{"formula": "delafossite copper aluminum dioxide", "sg": "R3̄m", "xc": "r2SCAN+U", "Debye-averaged speed of sound [km/s]": 4.32, "maximum speed of sound in any direction [km/s]": 10.71, "lowest elastic wave velocity along any direction [km/s]": 2.63, "acoustic impedance Z (polycrystal) [MRayl]": 39.0, "Cahill–Watson–Pohl κL,min at T = 300 K [W/(m K)]": 1.43}
{"formula": "rock-salt burnt lime", "xc": "r²SCAN", "Debye-averaged speed of sound [km/s]": 5.45, "maximum speed of sound in any direction [km/s]": 8.29, "lowest elastic wave velocity along any direction [km/s]": 4.85, "acoustic impedance Z (polycrystal) [MRayl]": 27.7, "Cahill–Watson–Pohl κL,min at T = 300 K [W/(m K)]": 1.33}
{"formula": "YGe₂Si₆O", "sg": "R3̄m", "xc": "r²SCAN", "Debye-averaged speed of sound [km/s]": 4.78, "maximum speed of sound in any direction [km/s]": 7.56, "lowest elastic wave velocity along any direction [km/s]": 3.84, "acoustic impedance Z (polycrystal) [MRayl]": 25.5, "Cahill–Watson–Pohl κL,min at T = 300 K [W/(m K)]": 1.02}
{"formula": "La₅NdAl₆O₁₈", "sg": "P321", "xc": "r²SCAN", "Debye-averaged speed of sound [km/s]": 4.59, "maximum speed of sound in any direction [km/s]": 8.01, "lowest elastic wave velocity along any direction [km/s]": 3.25, "acoustic impedance Z (polycrystal) [MRayl]": 48.3, "Cahill–Watson–Pohl κL,min at T = 300 K [W/(m K)]": 1.39}
{"formula": "α-aluminium trifluoride", "sg": "R3̄c", "xc": "r²SCAN", "Debye-averaged speed of sound [km/s]": 4.96, "maximum speed of sound in any direction [km/s]": 8.11, "lowest elastic wave velocity along any direction [km/s]": 3.82, "acoustic impedance Z (polycrystal) [MRayl]": 21.3, "Cahill–Watson–Pohl κL,min at T = 300 K [W/(m K)]": 1.43}
{"formula": "YNbN₂", "sg": "P6₃/mmc", "xc": "r²SCAN", "Debye-averaged speed of sound [km/s]": 5.35, "maximum speed of sound in any direction [km/s]": 8.56, "lowest elastic wave velocity along any direction [km/s]": 4.65, "acoustic impedance Z (polycrystal) [MRayl]": 58.0, "Cahill–Watson–Pohl κL,min at T = 300 K [W/(m K)]": 1.40}
{"formula": "ZnThN2", "sg": "R-3m", "xc": "r²SCAN", "Debye-averaged speed of sound [km/s]": 2.38, "maximum speed of sound in any direction [km/s]": 6.07, "lowest elastic wave velocity along any direction [km/s]": 1.28, "acoustic impedance Z (polycrystal) [MRayl]": 36.8, "Cahill–Watson–Pohl κL,min at T = 300 K [W/(m K)]": 0.70}
{"formula": "TaW₂B", "sg": "Cmcm", "xc": "r²SCAN", "remark": "metallic, and in good metals electrons carry most of the heat", "Debye-averaged speed of sound [km/s]": 3.68, "maximum speed of sound in any direction [km/s]": 5.83, "lowest elastic wave velocity along any direction [km/s]": 3.16, "acoustic impedance Z (polycrystal) [MRayl]": 98.2, "Cahill–Watson–Pohl κL,min at T = 300 K [W/(m K)]": 1.05}
{"formula": "BeGa₂GeN₄", "sg": "P4̄2m", "xc": "r²SCAN", "Debye-averaged speed of sound [km/s]": 5.28, "maximum speed of sound in any direction [km/s]": 8.87, "lowest elastic wave velocity along any direction [km/s]": 3.81, "acoustic impedance Z (polycrystal) [MRayl]": 45.9, "Cahill–Watson–Pohl κL,min at T = 300 K [W/(m K)]": 1.52}
{"formula": "CuBe₃AlO₅", "sg": "R3m", "xc": "r²SCAN", "Debye-averaged speed of sound [km/s]": 6.07, "maximum speed of sound in any direction [km/s]": 11.51, "lowest elastic wave velocity along any direction [km/s]": 4.47, "acoustic impedance Z (polycrystal) [MRayl]": 39.3, "Cahill–Watson–Pohl κL,min at T = 300 K [W/(m K)]": 1.79}
{"formula": "chalcopyrite BeGeP₂", "xc": "r²SCAN", "Debye-averaged speed of sound [km/s]": 5.00, "maximum speed of sound in any direction [km/s]": 7.75, "lowest elastic wave velocity along any direction [km/s]": 3.94, "acoustic impedance Z (polycrystal) [MRayl]": 25.1, "Cahill–Watson–Pohl κL,min at T = 300 K [W/(m K)]": 1.12}
{"formula": "Cs5SnP3", "sg": "P21/c", "xc": "r²SCAN", "Debye-averaged speed of sound [km/s]": 1.45, "maximum speed of sound in any direction [km/s]": 2.95, "lowest elastic wave velocity along any direction [km/s]": 0.87, "acoustic impedance Z (polycrystal) [MRayl]": 10.7, "Cahill–Watson–Pohl κL,min at T = 300 K [W/(m K)]": 0.25}
{"formula": "K3Na3Bi2", "sg": "P-4m2", "xc": "r2SCAN+rVV10", "Debye-averaged speed of sound [km/s]": 1.86, "maximum speed of sound in any direction [km/s]": 3.11, "lowest elastic wave velocity along any direction [km/s]": 1.36, "acoustic impedance Z (polycrystal) [MRayl]": 11.4, "Cahill–Watson–Pohl κL,min at T = 300 K [W/(m K)]": 0.34}
{"formula": "MgCrP₂O₇", "sg": "P1̄", "xc": "r2SCAN+U", "Debye-averaged speed of sound [km/s]": 4.61, "maximum speed of sound in any direction [km/s]": 9.38, "lowest elastic wave velocity along any direction [km/s]": 3.12, "acoustic impedance Z (polycrystal) [MRayl]": 26.2, "Cahill–Watson–Pohl κL,min at T = 300 K [W/(m K)]": 1.39}
{"formula": "Cs₂PbGe", "sg": "P4̄2c", "xc": "r²SCAN", "Debye-averaged speed of sound [km/s]": 1.09, "maximum speed of sound in any direction [km/s]": 2.08, "lowest elastic wave velocity along any direction [km/s]": 0.87, "acoustic impedance Z (polycrystal) [MRayl]": 9.2, "Cahill–Watson–Pohl κL,min at T = 300 K [W/(m K)]": 0.16}
{"formula": "TlBi₃Te₂I₆", "sg": "C2", "xc": "r2SCAN+rVV10", "Debye-averaged speed of sound [km/s]": 1.04, "maximum speed of sound in any direction [km/s]": 2.19, "lowest elastic wave velocity along any direction [km/s]": 0.75, "acoustic impedance Z (polycrystal) [MRayl]": 10.7, "Cahill–Watson–Pohl κL,min at T = 300 K [W/(m K)]": 0.17}